Computed values

[DFT-r2SCAN] IrPtSn2 [P-3m1]: field gradient Vzz (Ir) = -24.5 ×10²¹ V/m², field gradient's asymmetry (Ir) = 0.00, quadrupole coupling size (Ir) = 483 MHz, highest NQR line (Ir) = 242 MHz, field gradient Vzz (Pt) = -30.2 ×10²¹ V/m², field gradient's asymmetry (Pt) = 0.00
[DFT-r2SCAN] W3NiIr4 [I4/mmm]: field gradient Vzz (Ir) = -0.46 ×10²¹ V/m², field gradient's asymmetry (Ir) = 0.41
[DFT-r2SCAN] hexagonal Au1 Sc1 Si1 [P-6m2]: field gradient Vzz (Au) = 8.79 ×10²¹ V/m², field gradient's asymmetry (Au) = 0.00, quadrupole coupling size (Au) = 116 MHz, highest NQR line (Au) = 58.1 MHz
[DFT-r2SCAN] monoclinic Bi1 Ir1 Sr4 [C2/c]: field gradient Vzz (Ir) = -19.7 ×10²¹ V/m², field gradient's asymmetry (Ir) = 0.54, quadrupole coupling size (Ir) = 389 MHz, highest NQR line (Ir) = 204 MHz, field gradient Vzz (Bi) = 20.2 ×10²¹ V/m²
[r²SCAN+rVV10] tetragonal ordered Hg0.5Cd0.5Br2 [P-4m2]: field gradient Vzz (Hg) = -2.22 ×10²¹ V/m², field gradient's asymmetry (Hg) = 0.00, quadrupole coupling size (Hg) = 20.8 MHz, highest NQR line (Hg) = 10.4 MHz, field gradient Vzz (Cd) = -0.065 ×10²¹ V/m²
[r²SCAN+rVV10] orthorhombic Cl5 H1 Hg1 Rb2 [Cmc21]: field gradient Vzz (Hg) = -37.1 ×10²¹ V/m², field gradient's asymmetry (Hg) = 0.27, quadrupole coupling size (Hg) = 347 MHz, highest NQR line (Hg) = 176 MHz
[DFT-r2SCAN] monoclinic B1 Ir2 Si2 Sr2 [C2/m]: field gradient Vzz (Ir) = 6.43 ×10²¹ V/m², field gradient's asymmetry (Ir) = 0.19
[DFT-r2SCAN] tetragonal Au2 Sc3 [P4/mbm]: field gradient Vzz (Au) = 30.7 ×10²¹ V/m², field gradient's asymmetry (Au) = 0.06, quadrupole coupling size (Au) = 406 MHz, highest NQR line (Au) = 203 MHz